Relaxed structures from a DFT study of a Ga vacancy near the interface of HfO2 on GaN(0001)

They can include metastable forms and reference structures, such as a clean host or a free molecule. Learned potentials proposed many of the starting structures, and made any amorphous part.

A periodic cell (Ga74H4Hf36N75O73, net moment 1 μB), relaxed in r2SCAN:
262
Lattice="11.4785 0 0 -0.4415 11.47 0 0.3635 -0.1144 23.3649" pbc="T T T"
N 6.766 0.432 0.071
N 9.018 2.626 0.125
N 5.818 3.392 0.082
N 4.927 6.397 0.111
N 1.866 7.038 0.14
N 10.285 7.882 0.095
N 1.03 10.28 0.136
N 0.641 1.633 0.24
N 2.609 3.97 0.156
N 11.02 4.727 0.176
N 7.043 8.65 0.193
N 4.197 9.363 0.208
N 8.051 5.646 0.271
N 9.393 10.951 0.345
N 3.711 0.996 0.387
Ga 4.413 4.583 0.735
Ga 0.586 8.447 0.704
Ga 8.86 9.098 0.721
Ga 8.531 0.864 0.784
Ga 7.588 3.798 0.791
Ga 1.303 5.274 0.823
Ga 9.875 6.12 0.835
Ga 5.88 10.088 0.831
Ga 2.842 10.62 0.784
Ga 5.437 1.638 0.87
Ga 10.797 2.928 0.887
Ga 6.67 6.873 0.936
Ga 3.588 7.619 0.886
Ga 2.314 2.207 0.994
Ga -0.279 11.437 1.034
N 4.493 4.589 2.712
N 0.544 8.421 2.707
N 8.925 9.164 2.724
N 8.523 0.782 2.753
N 5.447 1.547 2.8
N 7.632 3.824 2.765
N 1.388 5.333 2.767
N 9.813 6.119 2.79
N 6.703 6.872 2.84
N 3.61 7.63 2.811
N 5.867 9.986 2.785
N 2.777 10.69 2.785
N 0.125 0.006 2.949
N 2.382 2.243 2.948
N 10.772 2.994 2.884
Ga 6.772 0.278 3.419
Ga 8.961 2.547 3.431
Ga 5.837 3.351 3.384
Ga 11.126 4.827 3.438
Ga 8.052 5.605 3.432
Ga 4.922 6.344 3.43
Ga 1.826 7.12 3.401
Ga 10.257 7.916 3.385
Ga 7.17 8.679 3.403
Ga 4.099 9.421 3.396
Ga 1.022 10.161 3.431
Ga 9.357 10.939 3.42
Ga 2.748 4.092 3.482
Ga 3.726 0.963 3.556
Ga 0.644 1.784 3.603
N 5.798 3.289 5.334
N 2.737 4.239 5.344
N 6.736 0.243 5.361
N 8.952 2.539 5.398
N 11.092 4.856 5.397
N 8.019 5.598 5.385
N 4.948 6.391 5.371
N 1.807 7.182 5.356
N 10.229 7.921 5.36
N 7.157 8.665 5.361
N 4.067 9.421 5.351
N 0.987 10.224 5.386
N 9.346 10.959 5.379
N 0.642 1.817 5.685
Ga 5.28 1.457 5.851
Ga 2.776 10.773 5.927
Ga 8.468 0.762 6.028
Ga 7.569 3.8 5.985
Ga 4.455 4.583 5.953
Ga 1.399 5.367 5.979
Ga 9.779 6.137 6.018
Ga 6.691 6.888 6.004
Ga 3.586 7.64 5.978
Ga 0.511 8.424 6.017
Ga 8.897 9.171 6.026
Ga 5.825 9.928 5.982
Ga 10.674 3.119 6.113
Ga 11.094 11.414 6.054
N 1.952 1.834 6.301
N 2.048 2.19 7.712
N 5.29 1.494 7.823
N 7.532 3.805 7.937
N 4.437 4.568 7.906
N 3.546 7.636 7.946
N 5.772 9.915 7.933
N 2.68 10.693 7.885
N 11.462 -0.04 7.988
N 8.415 0.734 7.98
N 1.316 5.359 7.96
N 9.732 6.12 7.984
N 6.639 6.878 7.969
N 0.451 8.398 7.976
N 8.849 9.158 7.985
N 10.588 3.078 8.064
Ga 2.648 4.043 8.398
Ga 6.622 0.226 8.55
Ga 3.533 1.01 8.458
Ga 5.746 3.271 8.476
Ga 0.381 1.732 8.629
Ga 8.814 2.517 8.606
Ga 7.958 5.598 8.583
Ga 4.861 6.353 8.572
Ga 1.788 7.132 8.592
Ga 7.083 8.663 8.636
Ga 4.01 9.421 8.562
Ga 0.908 10.188 8.558
Ga 11.047 4.877 8.658
Ga 10.158 7.895 8.652
Ga 9.279 10.917 8.666
N 3.56 1.026 10.385
N 5.763 3.249 10.409
N 2.697 4.008 10.375
N 6.634 0.207 10.504
N 7.929 5.582 10.537
N 4.827 6.353 10.541
N 3.98 9.427 10.525
N 0.89 10.198 10.493
N 0.498 1.761 10.574
N 8.833 2.482 10.574
N 1.757 7.119 10.576
N 10.138 7.884 10.614
N 7.065 8.681 10.591
N 9.315 10.933 10.627
N 11.055 4.863 10.664
Ga 5.323 1.5 11.104
Ga 2.306 2.274 11.108
Ga 10.612 3.038 11.086
Ga 7.481 3.781 11.054
Ga 4.463 4.517 11.059
Ga 1.434 5.271 11.091
Ga 6.614 6.891 11.133
Ga 0.427 8.445 11.115
Ga 2.659 10.73 11.056
Ga 8.371 0.669 11.176
Ga 3.523 7.662 11.172
Ga 11.525 -0.033 11.264
Ga 9.65 6.122 11.306
Ga 5.717 9.947 11.264
Ga 8.823 9.154 11.363
O 2.474 11.034 12.841
O 5.286 1.304 12.902
O 10.561 2.784 12.933
O 7.468 3.657 12.926
O 4.772 4.236 12.891
O 2.042 5.255 12.9
H 8.806 9.233 12.914
O 2.453 2.409 12.993
O 6.377 6.902 12.978
O 0.597 8.619 12.987
O 0.299 0.069 13.129
O 8.25 0.598 13.1
O 9.201 6.218 13.081
O 3.361 7.861 13.061
O 5.596 9.924 13.129
Hf 8.778 2.459 13.904
Hf 1.508 7.029 13.871
Hf 0.668 1.917 13.989
Hf 6.419 5.107 14.078
Hf 3.905 0.814 14.155
Hf 5.11 8.041 14.168
Hf 3.321 4.328 14.29
Hf 1.219 10.181 14.325
O 4.681 6.014 14.603
O 11.422 5.96 14.668
Hf 6.881 11.059 14.659
Hf 9.416 6.166 15.016
O 6.812 8.983 14.96
O 1.881 0.796 15.134
O 8.955 4.083 15.06
O 3.082 10.42 15.142
O 1.468 3.394 15.203
O 10.454 1.821 15.374
O 3.967 2.536 15.425
O 2.4 5.89 15.398
O 5.552 0.385 15.524
O 7.752 1.68 15.531
O 1.44 8.263 15.456
O 7.421 6.312 15.571
O 6.047 4.079 15.765
O -0.14 10.158 15.805
O 8.558 10.702 15.87
O 4.291 8.352 16.106
O 9.697 7.928 16.223
Hf 0.686 4.937 16.325
Hf 7.834 8.814 16.643
Hf 10.717 0.166 16.688
Hf 6.009 2.214 16.69
Hf 4.181 10.367 16.842
Hf 9.372 3.117 16.911
O 9.978 5.251 16.861
Hf 2.532 2.216 17.027
Hf 2.99 7.082 16.991
O 6.237 10.17 17.096
Hf 0.009 8.573 17.173
O 4.653 5.823 17.306
O 2.421 4.347 17.37
Hf 6.673 5.438 17.423
O 0.858 1.208 17.546
O 0.745 6.588 17.494
O 7.541 3.434 17.59
O 11.376 3.604 17.633
O 3.563 0.509 17.691
O 2.084 8.886 17.84
O 6.904 7.487 17.904
O 9.814 1.421 18.054
O 4.44 2.826 18.082
O 10.664 10.189 18.202
O 6.133 0.918 18.341
O 8.214 9.569 18.644
Hf 3.819 4.708 18.826
O 8.42 5.775 18.832
O 4.444 9.814 18.83
Hf 10.386 5.592 18.871
O 3.083 6.701 19.066
O 10.445 7.627 19.112
Hf 6.393 10.56 19.138
Hf 11.565 2.257 19.213
O 2.176 2.712 19.337
O 5.867 4.843 19.257
Hf 4.336 1.157 19.611
O 10.094 3.697 19.672
Hf 7.929 7.583 19.707
Hf 2.874 8.901 19.7
Hf 9.665 10.472 19.951
O 11.423 0.558 20.323
O 8.374 0.154 20.418
O 6.461 8.919 20.427
O 2.352 10.689 20.351
O 5.719 0.049 20.722
O 5.559 2.504 20.687
O 1.404 5.087 20.77
O 1.371 7.874 20.839
O 3.932 4.69 20.987
O 9.061 8.738 20.988
O 10.096 5.883 21.085
O 4.028 7.913 21.117
Hf 6.184 4.404 21.17
O 6.917 6.459 21.174
O 2.981 1.463 21.339
O 0.227 2.832 21.318
O 7.959 3.39 21.287
Hf 10.862 7.82 21.296
O 11.19 9.855 21.25
Hf 2.664 6.431 21.445
Hf 7.105 1.321 21.478
Hf 2.17 3.322 21.502
Hf 1.475 -0.076 21.623
Hf 10.029 3.906 21.707
Hf 5.806 8.031 22.06
H 8.318 5.762 22.643
H 3.993 0.997 22.736
H 9.883 10.841 22.7

A periodic cell (Ga74H4Hf36N75O73, net moment 3 μB), relaxed in r2SCAN:
262
Lattice="11.4785 0 0 -0.4415 11.47 0 0.3635 -0.1144 23.3649" pbc="T T T"
N 6.725 0.416 0.074
N 8.954 2.601 0.074
N 5.784 3.375 0.069
N 2.57 3.973 0.105
N 10.98 4.724 0.137
N 4.897 6.378 0.107
N 1.837 7.025 0.124
N 10.253 7.872 0.093
N 0.999 10.25 0.102
N 0.574 1.587 0.175
N 7.003 8.635 0.202
N 4.17 9.342 0.206
N 8.013 5.636 0.265
N 9.334 10.925 0.322
N 3.675 0.973 0.362
Ga 4.377 4.566 0.709
Ga 0.558 8.427 0.697
Ga 8.819 9.077 0.719
Ga 8.488 0.845 0.78
Ga 10.737 2.911 0.811
Ga 7.553 3.786 0.776
Ga 1.262 5.263 0.787
Ga 9.839 6.107 0.821
Ga 5.843 10.076 0.839
Ga 2.802 10.588 0.756
Ga 5.401 1.624 0.861
Ga 2.25 2.198 0.882
Ga 6.633 6.859 0.938
Ga 3.557 7.601 0.879
Ga -0.332 11.385 0.982
N 8.475 0.762 2.749
N 4.451 4.57 2.707
N 1.356 5.315 2.748
N 0.515 8.388 2.702
N 8.885 9.137 2.721
N 2.729 10.659 2.746
N 5.389 1.541 2.791
N 2.279 2.254 2.826
N 10.69 3.001 2.783
N 7.583 3.814 2.75
N 9.779 6.1 2.777
N 6.666 6.855 2.844
N 3.578 7.615 2.811
N 5.826 9.975 2.796
N -0.365 11.416 2.879
Ga 6.717 0.273 3.427
Ga 3.612 0.978 3.386
Ga 8.914 2.534 3.409
Ga 5.803 3.333 3.387
Ga 2.698 4.049 3.384
Ga 11.087 4.8 3.408
Ga 8.022 5.588 3.426
Ga 4.889 6.329 3.425
Ga 1.797 7.098 3.396
Ga 10.225 7.894 3.38
Ga 7.133 8.666 3.409
Ga 4.056 9.415 3.401
Ga 0.984 10.135 3.421
Ga 9.318 10.914 3.412
Ga 0.531 1.752 3.469
N 3.752 0.839 5.295
N 5.815 3.31 5.345
N 2.748 4.258 5.3
N 6.718 0.236 5.372
N 0.338 1.717 5.371
N 8.899 2.531 5.376
N 11.08 4.825 5.375
N 8.01 5.595 5.38
N 4.918 6.352 5.373
N 1.805 7.114 5.363
N 10.21 7.884 5.355
N 7.13 8.648 5.368
N 4.048 9.387 5.362
N 0.949 10.145 5.379
N 9.326 10.916 5.368
Ga 8.477 0.738 6.018
Ga 5.396 1.526 5.985
Ga 7.579 3.809 6
Ga 4.501 4.562 6.008
Ga 1.344 5.336 6.029
Ga 9.771 6.11 6.016
Ga 6.68 6.873 6.011
Ga 3.578 7.613 6.001
Ga 0.484 8.375 6.024
Ga 8.887 9.146 6.027
Ga 5.806 9.92 6
Ga 2.703 10.645 6.014
Ga 11.103 11.413 6.02
Ga 10.658 3.067 6.059
N 5.389 1.493 7.915
N 4.49 4.571 7.939
N 2.709 10.659 7.95
N 11.525 -0.032 7.963
N 8.466 0.721 7.973
N 2.267 2.263 8.042
N 10.654 3.053 8.02
N 7.578 3.798 7.952
N 1.366 5.338 7.984
N 9.768 6.101 7.982
N 6.671 6.873 7.974
N 3.573 7.619 7.965
N 0.477 8.379 7.984
N 8.885 9.151 7.987
N 5.798 9.908 7.952
Ga 3.613 0.993 8.501
Ga 5.801 3.272 8.543
Ga 2.72 4.048 8.518
Ga 6.69 0.211 8.59
Ga 0.515 1.745 8.576
Ga 8.881 2.502 8.594
Ga 7.995 5.593 8.592
Ga 4.901 6.353 8.602
Ga 1.812 7.121 8.617
Ga 7.12 8.66 8.642
Ga 4.042 9.401 8.599
Ga 0.933 10.177 8.579
Ga 11.085 4.847 8.656
Ga 10.187 7.879 8.657
Ga 9.344 10.921 8.652
N 3.639 1 10.447
N 6.694 0.198 10.536
N 5.808 3.253 10.465
N 2.759 4.04 10.476
N 7.971 5.583 10.542
N 0.927 10.192 10.511
N 0.549 1.757 10.573
N 8.883 2.479 10.565
N 4.873 6.354 10.568
N 1.79 7.116 10.601
N 10.176 7.876 10.618
N 7.108 8.677 10.597
N 4.025 9.412 10.555
N 9.367 10.928 10.617
N 11.095 4.856 10.665
Ga 2.362 2.263 11.106
Ga 10.665 3.024 11.08
Ga 7.54 3.779 11.063
Ga 4.518 4.526 11.124
Ga 1.464 5.274 11.141
Ga 0.458 8.445 11.133
Ga 2.701 10.717 11.081
Ga 8.432 0.665 11.182
Ga 5.386 1.489 11.155
Ga 6.661 6.892 11.151
Ga 3.559 7.654 11.198
Ga 11.57 -0.025 11.262
Ga 9.691 6.116 11.312
Ga 5.763 9.939 11.279
Ga 8.868 9.156 11.362
O 10.59 2.802 12.934
O 7.507 3.667 12.929
O 4.812 4.227 12.949
O 2.069 5.264 12.95
H 8.846 9.241 12.912
O 2.499 11.026 12.864
O 5.359 1.286 12.958
O 2.502 2.385 13.01
O 6.407 6.9 12.993
O 0.616 8.627 13.005
O 0.325 0.079 13.135
O 8.298 0.606 13.106
O 9.23 6.227 13.084
O 3.384 7.869 13.083
O 5.627 9.928 13.138
Hf 8.812 2.465 13.913
Hf 1.533 7.044 13.892
Hf 0.7 1.935 13.979
Hf 6.455 5.104 14.092
Hf 3.917 0.829 14.163
Hf 5.135 8.04 14.186
Hf 3.357 4.348 14.343
Hf 1.229 10.197 14.339
O 4.709 6.033 14.621
Hf 6.881 11.08 14.645
O 11.437 5.979 14.679
Hf 9.431 6.184 15.021
O 6.819 9 14.974
O 8.944 4.104 15.064
O 1.877 0.811 15.156
O 1.488 3.414 15.196
O 3.083 10.449 15.167
O 10.46 1.841 15.369
O 2.419 5.916 15.428
O 5.563 0.396 15.544
O 7.753 1.702 15.53
O 3.979 2.538 15.452
O 1.456 8.277 15.481
O 7.435 6.329 15.583
O 6.037 4.097 15.779
O -0.149 10.161 15.804
O 8.552 10.72 15.87
O 4.297 8.381 16.117
O 9.697 7.939 16.233
Hf 0.698 4.947 16.327
Hf 10.715 0.181 16.673
Hf 6.009 2.227 16.701
Hf 7.836 8.836 16.654
Hf 9.368 3.136 16.913
O 9.989 5.256 16.861
Hf 4.194 10.394 16.853
Hf 2.52 2.215 17.039
Hf 2.986 7.131 17.001
O 6.243 10.178 17.12
Hf 0 8.592 17.185
O 4.657 5.859 17.308
O 2.43 4.35 17.365
Hf 6.683 5.462 17.424
O 0.721 6.593 17.518
O 0.85 1.195 17.554
O 7.539 3.45 17.595
O 11.395 3.59 17.601
O 3.554 0.518 17.704
O 6.893 7.509 17.912
O 2.061 8.908 17.861
O 9.803 1.43 18.046
O 4.431 2.833 18.099
O 10.647 10.207 18.198
O 6.12 0.924 18.349
O 8.207 9.58 18.66
Hf 3.83 4.734 18.799
O 8.426 5.806 18.81
O 4.435 9.834 18.842
Hf 10.402 5.631 18.859
O 3.076 6.727 19.067
O 10.429 7.662 19.119
Hf 11.533 2.26 19.192
Hf 6.388 10.573 19.154
O 2.142 2.714 19.321
O 5.87 4.855 19.252
Hf 4.324 1.155 19.62
O 10.072 3.724 19.626
Hf 7.924 7.594 19.712
Hf 2.859 8.936 19.712
Hf 9.651 10.486 19.949
O 11.403 0.573 20.322
O 2.352 10.73 20.349
O 8.362 0.174 20.425
O 6.448 8.929 20.437
O 5.711 0.061 20.737
O 5.543 2.512 20.691
O 1.36 5.124 20.714
O 1.351 7.902 20.834
O 3.901 4.708 20.955
O 9.042 8.755 21.004
O 10.063 5.905 21.067
O 4.004 7.927 21.121
Hf 6.157 4.415 21.163
O 6.9 6.464 21.173
O 11.174 9.87 21.239
O 2.959 1.492 21.337
O 11.675 2.863 21.286
O 7.933 3.421 21.263
Hf 10.843 7.84 21.299
Hf 2.141 3.35 21.428
Hf 2.635 6.444 21.411
Hf 7.091 1.338 21.49
Hf 1.447 -0.051 21.617
Hf 9.988 3.929 21.663
Hf 5.787 8.028 22.054
H 8.275 5.759 22.639
H 3.991 0.962 22.708
H 9.8 10.813 22.675

A periodic cell (Ga74H4Hf36N75O73, charge -3), relaxed in r2SCAN:
262
Lattice="11.4785 0 0 -0.4415 11.47 0 0.3635 -0.1144 23.3649" pbc="T T T"
N 5.785 3.369 0.046
N 6.725 0.414 0.068
N 0.584 1.588 0.139
N 8.951 2.597 0.055
N 2.566 3.973 0.089
N 10.978 4.723 0.119
N 4.899 6.372 0.086
N 1.837 7.023 0.127
N 10.252 7.872 0.087
N 0.997 10.247 0.09
N 7.005 8.632 0.195
N 4.171 9.338 0.19
N 3.673 0.971 0.344
N 8.015 5.632 0.253
N 9.334 10.926 0.312
Ga 4.374 4.555 0.727
Ga 0.558 8.429 0.713
Ga 8.82 9.081 0.734
Ga 8.486 0.842 0.79
Ga 10.74 2.905 0.82
Ga 7.548 3.781 0.782
Ga 1.264 5.255 0.807
Ga 9.84 6.104 0.827
Ga 5.84 10.074 0.848
Ga 2.801 10.592 0.773
Ga 5.393 1.617 0.873
Ga 2.252 2.193 0.912
Ga 6.635 6.854 0.942
Ga 3.56 7.598 0.89
Ga -0.328 11.395 0.987
N 8.476 0.76 2.744
N 7.584 3.812 2.739
N 4.453 4.563 2.692
N 1.353 5.311 2.74
N 0.514 8.385 2.697
N 8.884 9.134 2.718
N 2.729 10.652 2.734
N 5.391 1.539 2.78
N 2.276 2.251 2.816
N 10.688 2.999 2.765
N 9.776 6.101 2.77
N 6.665 6.852 2.838
N 3.581 7.608 2.806
N 5.826 9.972 2.792
N -0.363 11.416 2.864
Ga 6.711 0.277 3.442
Ga 8.921 2.532 3.421
Ga 5.796 3.326 3.394
Ga 11.091 4.791 3.411
Ga 8.02 5.582 3.431
Ga 4.883 6.312 3.441
Ga 1.797 7.087 3.411
Ga 10.228 7.892 3.387
Ga 7.13 8.664 3.418
Ga 4.048 9.417 3.422
Ga 0.986 10.141 3.426
Ga 9.329 10.919 3.424
Ga 3.603 0.982 3.477
Ga 2.697 4.035 3.474
Ga 0.54 1.758 3.554
N 3.727 0.864 5.322
N 5.809 3.306 5.337
N 2.739 4.218 5.323
N 6.75 0.227 5.373
N 0.37 1.727 5.399
N 8.871 2.542 5.373
N 11.078 4.824 5.364
N 8.014 5.592 5.38
N 4.943 6.351 5.375
N 1.792 7.138 5.363
N 10.212 7.879 5.354
N 7.134 8.642 5.368
N 4.056 9.352 5.366
N 0.951 10.152 5.371
N 9.325 10.892 5.366
Ga 5.348 1.496 5.94
Ga 11.559 -0.003 5.976
Ga 8.493 0.737 6.001
Ga 10.685 3.023 6.007
Ga 7.556 3.799 5.992
Ga 4.441 4.541 5.964
Ga 1.393 5.302 5.974
Ga 9.785 6.096 6.005
Ga 6.679 6.869 6.004
Ga 3.579 7.591 5.986
Ga 0.493 8.395 6.013
Ga 8.889 9.144 6.017
Ga 5.8 9.924 5.986
Ga 2.73 10.694 5.967
N 5.409 1.487 7.897
N 4.505 4.568 7.925
N 2.716 10.639 7.934
N 11.082 11.422 7.949
N 8.477 0.718 7.972
N 10.643 3.057 8.003
N 7.573 3.797 7.956
N 1.36 5.345 7.964
N 9.77 6.1 7.978
N 6.677 6.87 7.975
N 3.577 7.603 7.966
N 0.479 8.382 7.985
N 8.886 9.143 7.984
N 5.803 9.904 7.951
N 2.278 2.253 8.438
Ga 3.644 0.964 8.464
Ga 0.489 1.737 8.513
Ga 5.792 3.26 8.53
Ga 2.726 4.07 8.469
Ga 6.695 0.213 8.575
Ga 8.885 2.504 8.577
Ga 11.094 4.839 8.624
Ga 7.999 5.587 8.58
Ga 4.906 6.337 8.589
Ga 1.81 7.114 8.598
Ga 10.193 7.876 8.643
Ga 7.122 8.655 8.629
Ga 4.04 9.391 8.58
Ga 0.944 10.184 8.559
Ga 9.354 10.915 8.634
N 6.711 0.191 10.535
N 3.716 0.938 10.462
N 5.807 3.238 10.472
N 2.781 4.113 10.481
N 7.978 5.58 10.54
N 4.032 9.393 10.55
N 0.937 10.194 10.509
N 0.484 1.736 10.599
Ga 2.346 2.253 10.598
N 8.882 2.481 10.566
N 4.89 6.346 10.571
N 1.79 7.119 10.604
N 10.182 7.876 10.614
N 7.116 8.668 10.59
N 9.372 10.912 10.611
N 11.097 4.856 10.655
Ga 10.661 3.031 11.081
Ga 7.537 3.776 11.052
Ga 4.522 4.515 11.127
Ga 1.461 5.276 11.136
Ga 6.668 6.886 11.142
Ga 0.465 8.449 11.123
Ga 2.714 10.706 11.086
Ga 8.448 0.662 11.159
Ga 5.402 1.474 11.188
Ga 3.567 7.641 11.181
Ga 11.57 -0.031 11.259
Ga 9.701 6.114 11.297
Ga 8.871 9.151 11.35
Ga 5.768 9.931 11.253
O 7.52 3.679 12.926
H 8.842 9.233 12.903
O 2.511 11.012 12.88
O 5.438 1.247 13.01
O 10.61 2.844 12.954
O 4.829 4.219 12.961
O 2.037 5.253 12.966
O 6.427 6.896 12.994
O 0.619 8.625 13.009
O 0.329 0.07 13.141
O 8.331 0.611 13.094
O 2.62 2.416 13.113
O 9.255 6.24 13.079
O 3.388 7.863 13.082
O 5.641 9.917 13.119
Hf 0.793 1.958 13.878
Hf 8.834 2.471 13.903
Hf 1.542 7.046 13.89
Hf 3.906 0.858 14.142
Hf 6.441 5.096 14.093
Hf 5.141 8.026 14.179
Hf 3.325 4.295 14.309
Hf 1.219 10.209 14.34
O 4.707 6.041 14.614
Hf 6.856 11.105 14.597
O 11.435 5.995 14.694
Hf 9.422 6.19 15.014
O 6.798 9.023 14.983
O 8.928 4.116 15.061
O 1.823 0.808 15.16
O 1.47 3.397 15.228
O 3.055 10.487 15.197
O 10.435 1.862 15.368
O 2.419 5.895 15.427
O 7.721 1.714 15.499
O 3.991 2.527 15.505
O 1.465 8.27 15.488
O 5.558 0.386 15.56
O 7.428 6.332 15.581
O 6.034 4.103 15.792
O 11.306 10.14 15.797
O 8.532 10.744 15.859
O 4.284 8.394 16.112
O 9.682 7.945 16.233
Hf 0.694 4.95 16.327
Hf 10.729 0.21 16.628
Hf 6 2.224 16.694
Hf 7.828 8.871 16.653
Hf 9.371 3.14 16.9
O 9.985 5.26 16.857
Hf 4.185 10.406 16.862
Hf 2.979 7.133 16.986
Hf 2.507 2.227 17.062
Hf -0.015 8.593 17.191
O 6.227 10.165 17.154
O 4.659 5.868 17.307
O 2.42 4.361 17.386
Hf 6.684 5.463 17.424
O 0.713 6.594 17.523
O 0.84 1.196 17.56
O 7.541 3.447 17.592
O 11.384 3.601 17.613
O 3.542 0.524 17.725
O 6.902 7.514 17.907
O 2.044 8.91 17.867
O 9.799 1.427 18.03
O 4.422 2.841 18.126
O 10.637 10.217 18.187
O 6.117 0.926 18.345
O 8.201 9.59 18.667
Hf 3.832 4.753 18.806
O 8.425 5.807 18.808
Hf 10.4 5.628 18.859
O 4.42 9.842 18.857
O 3.073 6.737 19.051
O 10.421 7.666 19.109
Hf 11.518 2.26 19.198
Hf 6.38 10.577 19.172
O 2.111 2.704 19.314
O 5.872 4.868 19.257
Hf 4.328 1.169 19.626
O 10.063 3.728 19.634
Hf 7.922 7.597 19.709
Hf 2.852 8.922 19.715
Hf 9.652 10.492 19.942
O 11.396 0.576 20.329
O 8.362 0.183 20.431
O 6.441 8.925 20.439
O 2.35 10.707 20.378
O 5.713 0.074 20.744
O 5.551 2.521 20.689
O 1.377 5.114 20.712
O 1.348 7.882 20.841
O 3.906 4.707 20.955
O 9.041 8.76 20.998
O 10.068 5.912 21.058
O 4.005 7.907 21.114
Hf 6.151 4.426 21.183
O 6.91 6.466 21.168
O 11.176 9.868 21.224
O 2.963 1.496 21.312
O 11.661 2.867 21.282
O 7.93 3.436 21.258
Hf 10.84 7.843 21.308
Hf 2.638 6.435 21.441
Hf 7.095 1.356 21.509
Hf 2.127 3.341 21.453
Hf 1.447 -0.056 21.636
Hf 9.986 3.932 21.682
Hf 5.783 8.028 22.071
H 8.273 5.763 22.629
H 3.993 0.958 22.693
H 9.789 10.815 22.665
